First-principles data

compound & symmetry & system & theory & remark & result \\
\hline
Ti5Al2C3 & R-3m & +1.5% biaxial strain in the (0001) plane & PBEsol & - & near-Fermi-level density of states (DOS, window half-width ≈ 0.2 eV) 0.311 states/eV per atom; E_strain 6.693 meV atom⁻¹; average in-plane stress (tensile positive) 5.541 GPa \\
Pd5PtGeSi2 & Amm2, No. 38 & - & BLYP & - & ΔE_f -0.5 eV atom⁻¹ \\
NiCo2SiGe & P3m1 & +4.5% shear strain between [11-20] and [0001] & PBEsol & - & near-Fermi-level density of states (DOS, window half-width ≈ 0.2 eV) 0.772 states/eV per atom; E_strain 5.267 meV atom⁻¹; stress in shear 3.153 GPa \\
Mg2ZnO3 & C2/m, No. 12 & - & PBEsol & without LO-TO splitting & top zone-centre optical mode 588 cm-1 \\
CdIn2SnSb4 & Cm, No. 8 & - & PET-OMAD-S (machine-learned potential) & without LO-TO splitting & top zone-centre optical mode 181 cm-1 \\
La2NiSnO6 & P2_1/c, No. 14 & +1% biaxial strain in the (001) plane & PBE & - & largest atomic spin magnetic moment 1.549 Bohr magnetons; E_strain 1.720 meV atom⁻¹; average in-plane stress (tensile positive) 2.067 GPa \\
ordered ZnSe0.5Te0.5 & P3m1, No. 156 & +1.5% shear strain between [1-100] and [0001] & PBEsol & - & mean distance to the closest neighbouring atom 2.490 Å; d_min(Zn–first shell) 2.443 Å; longest Zn–neighbour distance in the first coordination sphere 2.631 Å \\
GeSb2Se4 & - & 2D sheet & r2SCAN & doubtful & electron affinity (EA) 4.7 eV \\